Compound; Space group; Case; Method; Result
Fe3CoAs4; #6; double counting: fixed, bands: r2scan, kelvin: 600; r²SCAN+DMFT at 600 K with a fixed double counting; resistivity's change with a tenth of the assumed scattering rate 66 %
FeSn2; I4/mcm; double counting: fixed, bands: r2scan, kelvin: 600; r²SCAN+DMFT at 600 K with a fixed double counting; "resistivity's change with a tenth of the assumed scattering rate 14 %; paramagnet's electronic thermal conductivity at 600 K by DMFT 10.8 W/(m K)"